Relaxed structures from a DFT study of these cases:
- C on Si's site with added H near the interface of SiO2 on 4H-SiC(11-20)
- C on Si's site near the interface of SiO2 on 4H-SiC(11-20)

They can include metastable forms and reference structures, such as a clean host or a free molecule. Learned potentials proposed many of the starting structures, and made any amorphous part.

A periodic cell (C81H5O57Si105, charge +1), relaxed in HSE06:
248
Lattice="10.6618 0 0 0 10.0772 0 0.455 0.5969 26.1351" pbc="T T T"
C 8.1 2.108 0.539
Si 2.794 0.149 0.634
C 2.821 2.073 0.598
C 6.407 9.515 0.615
Si 8.11 0.205 0.725
Si 4.568 5.184 0.735
C 4.544 7.072 0.661
C 10.044 7.215 0.746
Si 6.338 7.615 0.672
Si 1.018 2.63 0.776
Si 6.326 2.72 0.784
C 0.931 4.526 0.795
C 6.332 4.589 0.837
Si 9.919 5.346 0.801
C 1.073 9.508 0.761
Si 1.17 7.664 0.898
Si 9.016 2.722 2.147
Si 5.443 0.141 2.167
Si 0.121 0.164 2.232
Si 3.693 2.661 2.196
C 7.265 7.102 2.232
Si 9.041 7.765 2.239
C 3.668 9.61 2.206
C 9.008 9.652 2.239
C 0.115 2.048 2.271
C 5.457 2.029 2.271
C 3.681 4.545 2.255
C 9.022 4.613 2.282
Si 1.908 5.155 2.3
Si 7.246 5.218 2.323
Si 3.714 7.707 2.253
C 1.979 7.025 2.381
C 8.129 2.081 3.731
C 6.352 9.609 3.733
Si 2.796 0.16 3.757
Si 8.122 0.188 3.765
C 2.79 2.052 3.756
Si 1.009 2.672 3.801
Si 6.347 2.674 3.792
C 1.013 4.554 3.83
C 6.344 4.564 3.827
Si 4.574 5.192 3.79
Si 9.907 5.206 3.813
C 4.608 7.093 3.782
C 9.912 7.107 3.789
Si 1.032 7.713 3.828
Si 6.375 7.725 3.769
C 1.023 9.602 3.773
Si 0.13 0.161 5.312
Si 5.46 0.16 5.289
C 0.126 2.051 5.338
C 5.46 2.052 5.329
Si 3.682 2.675 5.305
Si 9.014 2.685 5.296
C 3.683 4.566 5.33
C 9.014 4.572 5.339
Si 1.91 5.196 5.343
Si 7.239 5.2 5.342
C 7.25 7.096 5.315
Si 3.696 7.717 5.31
Si 9.02 7.726 5.316
C 3.685 9.606 5.305
C 9.011 9.617 5.306
C 1.919 7.091 5.354
Si 2.797 0.161 6.846
Si 8.126 0.165 6.84
C 8.124 2.058 6.846
C 4.582 7.093 6.848
Si 6.356 7.72 6.84
C 6.349 9.608 6.839
C 2.794 2.055 6.86
Si 1.017 2.679 6.87
Si 6.346 2.677 6.862
C 1.019 4.567 6.88
C 6.349 4.567 6.878
Si 4.575 5.198 6.859
Si 9.907 5.201 6.86
C 9.913 7.097 6.854
Si 1.026 7.72 6.868
C 1.02 9.609 6.858
C 5.458 2.053 8.41
C 10.791 2.059 8.421
Si 3.681 2.677 8.402
Si 9.013 2.68 8.385
C 3.685 4.566 8.402
C 9.016 4.568 8.395
Si 1.913 5.201 8.402
Si 7.241 5.198 8.4
C 1.919 7.096 8.402
C 7.247 7.093 8.378
Si 3.691 7.72 8.373
Si 9.023 7.72 8.378
C 3.684 9.61 8.396
C 9.016 9.609 8.382
Si 5.46 10.238 8.378
Si 10.793 10.243 8.391
C 8.123 2.052 9.93
Si 6.343 2.673 9.946
C 1.029 4.572 9.947
C 6.345 4.56 9.95
Si 4.573 5.195 9.927
Si 9.915 5.197 9.912
C 4.585 7.094 9.905
C 9.925 7.091 9.912
Si 1.029 7.725 9.922
Si 6.364 7.717 9.899
C 1.019 9.616 9.937
C 6.347 9.609 9.924
Si 2.793 10.244 9.935
Si 8.127 10.237 9.91
C 2.794 2.057 9.961
Si 1.02 2.686 9.961
C 9.022 4.555 11.437
C 7.291 7.07 11.407
Si 3.69 7.728 11.412
Si 9.052 7.724 11.432
C 9.025 9.608 11.444
C 5.454 2.065 11.513
C 10.795 2.077 11.533
Si 3.676 2.67 11.508
Si 9.011 2.669 11.46
C 3.688 4.552 11.477
Si 1.905 5.21 11.479
Si 7.261 5.186 11.456
C 1.922 7.108 11.465
C 3.676 9.621 11.496
Si 5.455 10.232 11.465
Si 10.798 10.26 11.469
C 4.641 7.036 12.871
Si 6.396 7.65 12.906
C 8.084 2.007 12.981
C 1.01 4.623 13.044
Si 4.595 5.177 12.975
Si 9.864 5.224 12.956
C 9.95 7.103 12.98
Si 1.052 7.775 12.989
C 6.352 9.521 12.957
C 1.005 9.649 13.024
Si 8.098 10.187 12.964
C 2.803 2.082 13.094
Si 1.007 2.721 13.102
Si 6.352 2.673 13.059
C 6.436 4.621 13.104
Si 2.794 10.257 13.062
Si 3.811 7.644 14.336
Si 8.892 2.761 14.437
C 8.763 4.672 14.437
C 7.224 5.255 14.358
C 7.254 6.872 14.42
C 2.03 7.254 14.534
Si 8.985 7.628 14.48
C 3.772 9.475 14.545
C 8.954 9.491 14.467
Si 5.554 10.052 14.543
Si 10.655 10.221 14.506
C 10.64 2.067 14.603
C 3.631 4.692 14.562
Si 1.851 5.402 14.551
C 5.777 1.825 14.7
Si 3.333 2.845 14.728
H 6.641 1.97 15.349
H 8.467 9.876 15.369
O 4.668 2.273 15.462
O 6.447 4.865 15.533
H 2.279 2.666 15.726
O 0.781 5.073 15.727
O 4.798 6.93 15.722
O 6.229 9.179 15.78
Si 4.851 5.157 15.852
Si 9.833 5.322 15.888
O 9.611 6.94 15.863
Si 6.42 7.585 15.949
O 3.147 9.407 15.865
O 0.608 9.548 15.858
O 8.402 2.339 15.971
O 10.914 2.413 15.998
Si 1.78 8.445 15.978
Si 9.624 2.805 16.957
O 9.5 4.423 17.197
O 1.635 7.615 17.338
O 4.514 4.8 17.358
O 6.971 7.276 17.43
O 9.658 2.072 18.349
Si 4.578 4.365 18.926
Si 1.667 7.825 18.946
Si 7.146 8.023 18.902
O 8.549 8.834 18.941
O 5.806 8.91 19.024
O 3.894 2.943 19.157
O 3.202 8.199 19.226
O 0.532 8.909 19.311
O 6.119 4.313 19.362
O 3.951 0.481 19.581
O 3.776 5.442 19.796
O 1.393 6.487 19.813
Si 4.415 9.058 19.829
Si 9.315 2.115 19.926
Si 9.756 9.192 19.991
Si 3.355 1.818 20.176
O 1.746 1.932 20.231
O 7.774 2.482 20.155
O 7.192 7.052 20.167
O 9.62 0.643 20.446
O 10.218 3.178 20.723
Si 6.887 3.716 20.663
Si 2.491 5.723 20.742
Si 1.05 2.955 21.281
O 1.83 4.37 21.295
O 7.757 4.879 21.338
O 9.669 8.4 21.382
O 4.612 8.651 21.376
Si 7.175 6.349 21.625
O 3.755 1.893 21.735
O 5.846 3.279 21.784
O 3.026 6.621 21.979
O 5.653 6.371 22.177
Si 4.405 7.386 22.372
Si 5.009 2.243 22.672
O 1.057 2.332 22.78
O 8.101 7.008 22.764
Si 8.97 8.365 22.835
O 5.886 0.945 22.998
O 7.968 9.583 23.146
Si 7.173 0.668 23.941
O 4.373 7.912 23.892
O 8.067 2.021 23.957
O 4.517 2.91 24.041
O 10.13 8.3 23.965
O 10.037 3.746 24.053
Si 0.865 3.137 24.17
O 2.219 4.036 24.364
O 7.594 4.551 24.463
Si 8.645 3.294 24.771
Si 3.632 3.668 25.14
Si 3.95 8.346 25.382
Si 10.298 8.977 25.417
O 6.47 10.464 25.4
Si 7.771 5.779 25.533
O 7.451 7.399 25.489
O 3.864 9.981 25.498
O 9.143 10.104 25.544
O 0.769 2.451 25.638
O 4.317 5.088 25.553
O 0.961 9.95 25.554
O 9.379 5.627 25.702
O 2.467 7.737 25.715
H 6.006 2.88 25.755
H 1.91 5.523 26.06

A periodic cell (C81H5O57Si105, net moment 1 μB), relaxed in HSE06:
248
Lattice="10.6618 0 0 0 10.0772 0 0.455 0.5969 26.1351" pbc="T T T"
C 8.098 2.108 0.541
Si 2.793 0.151 0.639
C 2.819 2.074 0.599
C 6.408 9.515 0.615
Si 8.111 0.204 0.726
Si 4.568 5.185 0.742
C 4.548 7.073 0.666
C 10.048 7.213 0.743
Si 6.34 7.615 0.675
Si 1.017 2.627 0.775
Si 6.325 2.719 0.785
C 0.93 4.523 0.796
C 6.332 4.589 0.84
Si 9.919 5.343 0.803
C 1.074 9.505 0.759
Si 1.174 7.661 0.895
Si 9.016 2.717 2.148
Si 5.445 0.137 2.169
Si 0.121 0.158 2.232
Si 3.694 2.657 2.198
C 7.269 7.097 2.231
Si 9.046 7.76 2.239
C 3.67 9.606 2.207
C 9.01 9.646 2.238
C 0.115 2.042 2.267
C 5.457 2.025 2.269
C 3.682 4.541 2.258
C 9.024 4.608 2.283
Si 1.909 5.149 2.303
Si 7.248 5.214 2.326
Si 3.716 7.702 2.258
C 1.981 7.02 2.379
C 8.131 2.072 3.728
C 6.354 9.601 3.729
Si 2.798 0.152 3.758
Si 8.125 0.179 3.766
C 2.791 2.044 3.751
Si 1.01 2.663 3.801
Si 6.349 2.666 3.791
C 1.016 4.545 3.83
C 6.347 4.556 3.827
Si 4.577 5.184 3.796
Si 9.91 5.198 3.816
C 4.611 7.084 3.781
C 9.916 7.099 3.786
Si 1.035 7.704 3.83
Si 6.379 7.717 3.771
C 1.026 9.594 3.77
Si 0.133 0.148 5.314
Si 5.463 0.147 5.288
C 0.128 2.039 5.332
C 5.462 2.04 5.32
Si 3.684 2.663 5.304
Si 9.017 2.673 5.297
C 3.688 4.554 5.331
C 9.019 4.56 5.338
Si 1.914 5.183 5.349
Si 7.243 5.188 5.346
C 7.255 7.084 5.312
Si 3.7 7.704 5.314
Si 9.025 7.714 5.318
C 3.688 9.594 5.3
C 9.014 9.605 5.302
C 1.923 7.078 5.352
C 2.797 2.039 6.846
C 8.127 2.042 6.838
C 4.587 7.077 6.846
Si 6.361 7.704 6.842
C 6.352 9.592 6.83
Si 2.799 10.221 6.845
Si 8.128 10.226 6.84
Si 1.02 2.662 6.87
Si 6.35 2.662 6.856
C 1.026 4.551 6.881
C 6.355 4.551 6.877
Si 4.581 5.181 6.868
Si 9.913 5.186 6.865
C 9.917 7.081 6.851
Si 1.031 7.703 6.873
C 1.022 9.592 6.853
C 5.461 2.035 8.388
C 10.793 2.038 8.412
Si 3.684 2.657 8.392
Si 9.018 2.661 8.383
C 3.694 4.546 8.408
C 9.025 4.55 8.393
Si 1.921 5.179 8.414
Si 7.249 5.181 8.407
C 1.923 7.075 8.401
C 7.253 7.075 8.373
Si 3.697 7.697 8.379
Si 9.027 7.7 8.383
C 3.686 9.587 8.383
C 9.018 9.589 8.376
Si 5.462 10.219 8.374
Si 10.794 10.221 8.393
C 2.793 2.029 9.928
C 8.125 2.031 9.917
Si 6.349 2.656 9.925
Si 4.585 5.171 9.95
Si 9.926 5.175 9.919
C 4.591 7.067 9.902
C 9.928 7.069 9.911
Si 1.035 7.697 9.932
Si 6.367 7.696 9.903
C 1.018 9.589 9.931
C 6.347 9.587 9.909
Si 2.795 10.214 9.928
Si 8.125 10.214 9.909
Si 1.021 2.657 9.961
C 1.04 4.545 9.954
C 6.36 4.542 9.951
C 9.039 4.533 11.439
C 7.291 7.057 11.408
Si 3.699 7.682 11.428
Si 9.054 7.699 11.441
C 9.015 9.583 11.438
C 5.455 2.046 11.461
C 10.788 2.043 11.521
Si 3.671 2.642 11.475
Si 9.015 2.646 11.453
C 3.71 4.524 11.503
Si 1.928 5.174 11.5
Si 7.274 5.174 11.472
C 1.928 7.07 11.464
C 3.678 9.577 11.469
Si 5.45 10.21 11.452
Si 10.79 10.223 11.471
C 4.636 6.991 12.886
Si 6.385 7.63 12.92
C 2.76 2.017 12.998
C 8.081 1.986 12.965
Si 6.36 2.668 13.009
Si 9.899 5.194 12.965
C 9.955 7.071 12.981
Si 1.068 7.708 13.013
C 6.326 9.517 12.951
C 0.994 9.59 13.012
Si 2.77 10.207 13.019
Si 8.079 10.162 12.963
Si 1.015 2.684 13.092
C 1.049 4.58 13.064
C 6.465 4.606 13.114
Si 4.62 5.127 13.053
C 5.369 1.862 14.341
Si 8.884 2.734 14.423
C 8.799 4.648 14.427
C 7.25 5.252 14.381
C 7.255 6.881 14.429
Si 3.846 7.618 14.387
Si 3.66 2.567 14.545
C 2.058 7.16 14.544
Si 8.98 7.602 14.486
C 3.718 9.455 14.497
C 8.948 9.466 14.45
Si 5.472 10.102 14.518
Si 10.651 10.174 14.495
C 10.637 2.024 14.589
Si 1.944 5.282 14.615
C 3.736 4.481 14.658
H 8.455 9.849 15.349
O 6.564 4.871 15.569
H 2.934 2.039 15.714
O 4.772 7.149 15.691
O 6.253 9.304 15.737
O 0.815 5.003 15.757
O 3.083 9.407 15.815
O 0.569 9.458 15.84
Si 9.87 5.286 15.878
O 9.641 6.902 15.851
Si 6.322 7.661 15.916
O 8.364 2.314 15.955
O 10.92 2.376 15.986
Si 1.774 8.381 15.96
Si 5.028 4.485 16.066
H 6.193 2.617 16.466
O 5.305 2.954 16.63
Si 9.617 2.772 16.928
O 9.5 4.387 17.184
O 6.945 7.392 17.396
O 1.625 7.607 17.359
O 4.471 5.128 17.454
O 9.642 2.048 18.331
Si 1.646 7.884 18.948
Si 7.117 8.091 18.868
O 8.517 8.913 18.945
Si 4.541 4.511 18.953
O 5.787 8.983 19.051
O 3.821 3.093 19.178
O 3.16 8.323 19.238
O 0.498 8.966 19.292
O 6.08 4.377 19.398
O 3.983 0.594 19.591
Si 4.392 9.151 19.836
Si 9.301 2.15 19.904
O 3.78 5.544 19.919
O 1.381 6.572 19.863
Si 9.731 9.247 19.984
O 7.764 2.541 20.119
O 7.184 7.104 20.131
Si 3.349 1.924 20.169
O 1.737 1.99 20.236
O 9.6 0.692 20.474
O 10.2 3.224 20.696
Si 6.881 3.766 20.659
Si 2.459 5.801 20.803
Si 1.026 3.011 21.274
O 1.781 4.44 21.329
O 7.753 4.935 21.325
O 9.663 8.442 21.374
O 4.564 8.722 21.387
Si 7.157 6.405 21.585
O 3.75 1.992 21.733
O 5.897 3.302 21.823
O 5.634 6.434 22.141
O 2.982 6.693 22.055
Si 4.389 7.445 22.37
Si 5.014 2.28 22.673
O 8.079 7.047 22.742
O 1.033 2.363 22.767
Si 8.961 8.392 22.821
O 5.863 0.96 23.003
O 7.961 9.609 23.147
Si 7.155 0.683 23.938
O 4.408 7.947 23.903
O 8.055 2.031 23.962
O 10.118 8.309 23.958
O 4.527 2.927 24.055
O 10.031 3.758 24.066
Si 0.859 3.148 24.167
O 2.217 4.04 24.367
O 7.59 4.558 24.465
Si 8.638 3.3 24.774
Si 3.63 3.675 25.145
Si 3.96 8.355 25.387
Si 10.298 8.976 25.413
O 6.468 10.468 25.402
Si 7.767 5.783 25.536
O 7.449 7.401 25.49
O 3.867 9.989 25.505
O 9.147 10.107 25.546
O 0.771 2.45 25.632
O 4.311 5.096 25.561
O 0.964 9.946 25.551
O 9.375 5.631 25.706
O 2.476 7.74 25.713
H 6.008 2.885 25.754
H 1.91 5.522 26.062

A periodic cell (C81H5O57Si105, charge -1), relaxed in HSE06:
248
Lattice="10.6618 0 0 0 10.0772 0 0.455 0.5969 26.1351" pbc="T T T"
C 8.1 2.108 0.541
Si 2.793 0.152 0.643
C 2.818 2.075 0.602
C 6.41 9.514 0.616
Si 8.112 0.203 0.729
Si 4.569 5.186 0.743
C 4.549 7.074 0.666
C 10.049 7.213 0.742
Si 6.342 7.614 0.678
Si 1.015 2.626 0.774
Si 6.326 2.719 0.786
C 0.93 4.522 0.795
C 6.333 4.589 0.839
Si 9.919 5.343 0.805
C 1.075 9.506 0.761
Si 1.176 7.661 0.895
Si 5.445 0.136 2.17
Si 0.121 0.157 2.235
Si 3.692 2.656 2.201
Si 9.016 2.715 2.151
C 7.27 7.096 2.23
Si 9.046 7.759 2.241
C 3.67 9.606 2.207
C 9.01 9.645 2.237
C 0.114 2.041 2.265
C 5.457 2.024 2.267
C 3.682 4.541 2.256
C 9.024 4.607 2.282
Si 1.909 5.148 2.304
Si 7.247 5.212 2.328
Si 3.717 7.701 2.259
C 1.982 7.019 2.376
C 2.79 2.042 3.749
C 8.13 2.07 3.726
C 6.354 9.599 3.727
Si 2.798 0.15 3.761
Si 8.124 0.177 3.768
Si 1.009 2.661 3.803
Si 6.347 2.663 3.793
C 1.014 4.543 3.827
C 6.346 4.554 3.825
Si 4.575 5.182 3.798
Si 9.909 5.195 3.819
C 4.611 7.082 3.779
C 9.915 7.096 3.784
Si 1.035 7.702 3.831
Si 6.378 7.715 3.774
C 1.025 9.592 3.768
Si 0.132 0.145 5.317
Si 5.461 0.144 5.29
C 0.126 2.036 5.329
C 5.46 2.037 5.317
Si 3.682 2.66 5.307
Si 9.015 2.67 5.3
C 3.686 4.551 5.326
C 9.017 4.557 5.335
Si 7.241 5.185 5.349
C 1.922 7.076 5.349
C 7.253 7.081 5.309
Si 3.698 7.701 5.316
Si 9.024 7.711 5.321
C 3.686 9.591 5.297
C 9.012 9.601 5.299
Si 1.912 5.18 5.351
C 2.795 2.035 6.842
C 8.125 2.038 6.835
C 4.584 7.073 6.841
C 9.915 7.077 6.848
Si 6.358 7.699 6.845
C 1.02 9.588 6.849
C 6.351 9.587 6.825
Si 2.797 10.219 6.848
Si 8.127 10.222 6.843
Si 1.018 2.658 6.875
Si 6.347 2.658 6.861
C 1.021 4.547 6.876
C 6.351 4.547 6.873
Si 4.577 5.177 6.869
Si 9.909 5.181 6.869
Si 1.029 7.7 6.875
C 5.459 2.029 8.385
C 10.792 2.034 8.41
Si 3.681 2.652 8.399
Si 9.016 2.655 8.389
C 3.688 4.542 8.398
C 9.019 4.544 8.389
Si 1.915 5.174 8.415
Si 7.242 5.173 8.412
C 1.919 7.071 8.396
C 7.249 7.068 8.369
Si 3.693 7.694 8.381
Si 9.024 7.695 8.386
C 3.683 9.583 8.379
C 9.016 9.584 8.371
Si 5.459 10.214 8.375
Si 10.793 10.218 8.397
C 2.795 2.027 9.926
C 8.126 2.024 9.914
Si 6.343 2.645 9.935
C 1.031 4.541 9.944
C 6.349 4.532 9.945
Si 4.574 5.163 9.949
Si 9.917 5.167 9.924
C 4.585 7.062 9.894
C 9.923 7.062 9.906
Si 1.03 7.695 9.934
Si 6.361 7.686 9.905
C 1.016 9.585 9.927
C 6.347 9.577 9.899
Si 2.793 10.216 9.934
Si 8.124 10.208 9.911
Si 1.024 2.651 9.97
C 9.023 4.523 11.433
C 7.286 7.039 11.4
Si 3.69 7.687 11.424
Si 9.046 7.689 11.442
C 9.017 9.575 11.431
Si 5.445 10.201 11.446
C 5.453 2.032 11.456
C 10.8 2.042 11.527
Si 3.664 2.63 11.512
Si 9.022 2.636 11.461
C 3.695 4.52 11.481
Si 1.915 5.168 11.497
Si 7.255 5.155 11.48
C 1.918 7.069 11.458
C 3.672 9.576 11.465
Si 10.792 10.227 11.475
C 4.628 6.99 12.866
Si 6.374 7.612 12.912
C 6.329 9.491 12.928
C 2.822 2.037 13.043
C 8.081 1.976 12.957
Si 6.333 2.628 13.018
C 1.022 4.577 13.046
Si 4.581 5.124 13.04
Si 9.877 5.18 12.964
C 9.942 7.062 12.977
Si 1.057 7.718 13.008
C 0.996 9.597 13.009
Si 8.075 10.153 12.958
Si 2.779 10.252 13.032
Si 1.08 2.674 13.114
C 6.43 4.581 13.11
Si 8.89 2.717 14.42
C 8.769 4.628 14.432
C 7.196 5.213 14.394
C 7.231 6.852 14.43
Si 3.831 7.61 14.368
C 8.944 9.454 14.446
C 5.509 1.848 14.469
C 2.035 7.173 14.53
Si 8.96 7.585 14.482
C 3.723 9.442 14.478
Si 5.475 10.09 14.486
Si 10.651 10.175 14.492
C 10.652 2.023 14.588
C 3.666 4.579 14.601
Si 1.915 5.295 14.575
Si 3.798 2.603 14.894
H 6.114 2.127 15.336
H 8.445 9.843 15.339
H 2.727 1.851 15.575
O 6.479 4.82 15.569
O 0.792 5.01 15.73
O 4.758 7.144 15.682
O 6.25 9.284 15.713
O 3.099 9.392 15.808
O 0.57 9.463 15.842
O 8.391 2.284 15.949
Si 9.849 5.275 15.868
O 9.616 6.891 15.852
Si 6.31 7.651 15.904
Si 1.778 8.388 15.941
O 10.93 2.371 15.99
Si 4.872 4.605 16.055
O 4.542 3.079 16.429
Si 9.62 2.762 16.919
O 9.5 4.378 17.184
O 1.644 7.612 17.349
O 6.952 7.404 17.388
O 4.641 5.295 17.529
O 9.641 2.051 18.335
Si 1.668 7.894 18.93
Si 7.129 8.093 18.854
Si 4.602 4.566 18.963
O 8.526 8.922 18.951
O 5.806 8.989 19.061
O 3.85 3.159 19.188
O 3.167 8.372 19.236
O 0.509 8.959 19.286
O 6.125 4.362 19.444
O 4.038 0.636 19.592
Si 4.41 9.181 19.831
Si 9.328 2.152 19.906
O 1.424 6.58 19.852
O 3.84 5.578 19.963
Si 9.747 9.252 19.977
Si 3.39 1.969 20.148
O 7.202 7.103 20.122
O 1.776 2.01 20.226
O 7.797 2.528 20.185
O 9.643 0.695 20.478
O 10.234 3.234 20.686
Si 6.92 3.764 20.702
Si 2.494 5.819 20.806
Si 1.059 3.027 21.261
O 1.809 4.458 21.331
O 7.785 4.949 21.353
O 9.678 8.448 21.372
O 4.569 8.746 21.386
Si 7.172 6.417 21.579
O 3.78 2.033 21.721
O 5.947 3.319 21.886
O 5.65 6.459 22.142
O 2.99 6.716 22.069
Si 4.401 7.466 22.366
Si 5.03 2.289 22.682
O 8.086 7.064 22.743
O 1.053 2.377 22.758
Si 8.973 8.402 22.815
O 5.862 0.956 23.009
O 7.974 9.62 23.143
Si 7.158 0.684 23.938
O 4.422 7.962 23.904
O 8.056 2.033 23.966
O 10.126 8.316 23.956
O 4.522 2.913 24.069
O 10.034 3.756 24.064
Si 0.866 3.153 24.16
O 2.22 4.05 24.37
O 7.593 4.559 24.467
Si 8.642 3.301 24.777
Si 3.629 3.676 25.15
Si 3.965 8.36 25.387
Si 10.3 8.978 25.414
O 6.471 10.464 25.401
Si 7.769 5.784 25.537
O 7.451 7.402 25.491
O 3.868 9.993 25.507
O 9.149 10.108 25.547
O 0.776 2.452 25.625
O 4.314 5.096 25.561
O 0.966 9.948 25.552
O 9.378 5.632 25.706
O 2.479 7.745 25.71
H 6.012 2.885 25.753
H 1.908 5.522 26.061

A periodic cell (C80H4O57Si106), relaxed in r2SCAN:
247
Lattice="10.6618 0 0 0 10.0772 0 0.455 0.5969 26.1351" pbc="T T T"
C 8.1 2.111 0.509
Si 2.801 0.157 0.619
C 2.824 2.078 0.576
C 4.55 7.077 0.65
C 6.413 9.518 0.601
Si 8.116 0.209 0.7
Si 4.57 5.188 0.711
C 10.048 7.218 0.726
Si 6.342 7.622 0.652
C 1.083 9.511 0.748
Si 1.02 2.632 0.763
Si 6.327 2.722 0.757
C 0.932 4.529 0.77
C 6.335 4.594 0.803
Si 9.92 5.349 0.773
Si 1.173 7.666 0.878
Si 9.021 2.726 2.127
Si 5.447 0.147 2.154
Si 0.125 0.168 2.218
C 5.462 2.035 2.247
Si 3.698 2.666 2.18
C 3.685 4.55 2.232
C 7.269 7.105 2.21
Si 3.718 7.71 2.244
Si 9.046 7.768 2.223
C 3.673 9.615 2.191
C 9.012 9.655 2.217
C 0.121 2.052 2.255
C 9.027 4.617 2.257
Si 1.911 5.159 2.281
Si 7.248 5.22 2.297
C 1.982 7.03 2.362
Si 2.803 0.163 3.748
C 2.797 2.055 3.738
C 8.136 2.083 3.71
C 6.358 9.611 3.716
Si 8.129 0.19 3.751
Si 1.015 2.675 3.791
Si 6.353 2.677 3.773
C 1.018 4.557 3.811
C 6.35 4.568 3.802
Si 4.578 5.194 3.776
Si 9.911 5.208 3.797
C 4.612 7.095 3.769
C 9.916 7.11 3.773
Si 1.037 7.715 3.817
Si 6.38 7.727 3.757
C 1.029 9.604 3.758
Si 0.138 0.162 5.306
Si 5.469 0.161 5.281
C 0.135 2.053 5.323
C 5.468 2.053 5.304
Si 3.69 2.676 5.296
Si 9.022 2.686 5.285
C 3.69 4.567 5.313
C 9.021 4.574 5.322
Si 1.915 5.196 5.334
Si 7.244 5.201 5.327
C 1.924 7.093 5.342
C 7.255 7.098 5.301
Si 3.702 7.718 5.307
Si 9.026 7.727 5.309
C 3.692 9.608 5.294
C 9.018 9.618 5.292
Si 2.806 0.161 6.846
Si 8.135 0.164 6.837
C 2.804 2.055 6.846
C 8.134 2.058 6.829
Si 6.355 2.677 6.845
C 4.587 7.094 6.842
C 9.918 7.098 6.846
Si 6.363 7.72 6.839
C 1.028 9.608 6.849
C 6.358 9.607 6.827
Si 1.026 2.678 6.865
C 1.026 4.567 6.867
C 6.356 4.567 6.856
Si 4.581 5.197 6.853
Si 9.913 5.201 6.855
Si 1.032 7.72 6.866
C 5.47 2.051 8.377
C 10.803 2.058 8.41
Si 3.693 2.673 8.399
Si 9.024 2.678 8.38
C 3.691 4.564 8.391
C 9.024 4.567 8.385
Si 1.917 5.199 8.402
Si 7.247 5.196 8.388
C 1.923 7.095 8.398
C 7.254 7.092 8.375
Si 3.699 7.72 8.379
Si 9.029 7.719 8.382
C 3.693 9.608 8.393
C 9.025 9.607 8.376
Si 5.473 10.235 8.379
Si 10.803 10.241 8.394
C 8.139 2.051 9.913
Si 6.354 2.668 9.924
C 1.029 4.57 9.941
C 6.356 4.559 9.918
Si 4.582 5.19 9.927
Si 9.914 5.195 9.919
C 4.59 7.092 9.908
C 9.928 7.09 9.916
Si 1.035 7.723 9.93
Si 6.371 7.715 9.913
C 1.029 9.613 9.937
C 6.358 9.602 9.919
Si 2.806 10.242 9.947
Si 8.138 10.234 9.918
C 2.805 2.054 9.953
Si 1.034 2.682 9.961
C 5.47 2.05 11.449
C 9.026 4.555 11.449
C 7.287 7.064 11.433
Si 3.702 7.726 11.43
C 10.817 2.075 11.527
Si 3.703 2.662 11.51
Si 9.028 2.665 11.457
C 3.681 4.55 11.464
Si 1.915 5.204 11.476
Si 7.246 5.169 11.452
C 1.927 7.103 11.469
Si 9.052 7.718 11.451
C 3.687 9.617 11.506
C 9.036 9.603 11.45
Si 5.467 10.242 11.473
Si 10.809 10.257 11.481
C 4.654 7.032 12.892
Si 6.403 7.697 12.94
C 8.109 2.01 12.952
C 6.345 4.529 12.995
C 1.042 4.619 13.043
Si 4.583 5.16 12.972
Si 9.912 5.206 12.969
C 9.944 7.097 13.006
Si 1.055 7.771 13.001
C 1.023 9.643 13.03
C 6.362 9.551 12.97
Si 8.107 10.198 12.983
C 2.826 2.086 13.109
Si 6.332 2.619 13.054
Si 1.032 2.713 13.112
Si 2.819 10.264 13.092
Si 3.814 7.659 14.352
Si 8.909 2.678 14.458
C 8.995 4.567 14.489
Si 7.238 5.194 14.485
C 7.251 7.067 14.508
C 2.032 7.246 14.536
Si 9.008 7.666 14.529
C 8.992 9.519 14.486
Si 10.693 10.213 14.525
C 5.707 1.842 14.554
C 10.673 2.026 14.606
C 3.635 4.693 14.576
Si 1.889 5.391 14.554
C 3.784 9.476 14.568
Si 5.559 10.159 14.564
Si 3.392 2.828 14.758
H 8.491 9.914 15.379
O 4.756 2.353 15.517
H 2.328 2.65 15.749
O 6.296 4.833 15.805
O 0.914 5.064 15.812
O 4.766 6.966 15.761
Si 9.964 5.287 15.925
O 9.668 6.902 15.868
O 6.154 9.292 15.876
O 3.154 9.366 15.917
O 0.617 9.523 15.887
O 8.407 2.318 16.001
O 0.278 2.406 16.017
Si 4.725 5.187 15.964
Si 6.368 7.709 15.993
Si 1.784 8.413 15.993
Si 9.639 2.787 16.964
O 9.563 4.412 17.239
O 1.608 7.577 17.358
O 4.234 4.903 17.454
O 6.926 7.331 17.466
O 9.685 2.05 18.366
Si 7.134 8.075 18.921
O 8.568 8.84 18.946
Si 4.49 4.367 18.963
Si 1.678 7.8 18.957
O 5.819 9.004 19.08
O 3.883 2.902 19.17
O 3.246 8.099 19.208
O 6.064 4.335 19.304
O 0.573 8.922 19.346
O 3.786 10.499 19.585
Si 4.387 9.047 19.829
Si 9.281 2.103 19.923
O 1.375 6.483 19.858
O 3.746 5.363 19.973
Si 9.774 9.193 19.997
O 7.728 2.475 20.099
Si 3.288 1.801 20.179
O 1.685 1.986 20.228
O 7.158 7.095 20.187
O 9.599 0.638 20.478
Si 6.839 3.716 20.594
O 10.137 3.175 20.769
Si 2.431 5.72 20.835
Si 0.976 2.961 21.311
O 7.712 4.87 21.292
O 1.715 4.397 21.403
O 9.671 8.371 21.375
O 4.581 8.645 21.383
Si 7.145 6.34 21.616
O 3.708 1.855 21.738
O 5.792 3.268 21.715
O 2.974 6.641 22.058
O 5.623 6.351 22.18
Si 4.387 7.382 22.383
Si 4.986 2.233 22.634
O 1.022 2.279 22.788
O 8.088 6.977 22.762
Si 8.959 8.339 22.822
O 5.879 0.941 22.957
O 7.955 9.564 23.123
Si 7.165 0.663 23.904
O 8.064 2.019 23.912
O 4.413 7.925 23.898
O 4.528 2.913 24.013
O 10.038 3.754 24.034
O 10.121 8.281 23.952
Si 0.857 3.119 24.161
O 2.218 4.016 24.335
O 7.591 4.555 24.422
Si 8.638 3.292 24.734
Si 3.636 3.666 25.114
Si 3.963 8.356 25.377
Si 10.301 8.976 25.396
O 6.464 10.469 25.367
O 4.314 5.095 25.523
Si 7.769 5.788 25.494
O 7.45 7.413 25.458
O 0.969 9.95 25.518
O 3.871 9.993 25.479
O 9.148 10.111 25.514
O 0.758 2.445 25.634
H 6.01 2.882 25.728
O 9.379 5.643 25.668
O 2.476 7.741 25.694
H 1.915 5.523 26.036
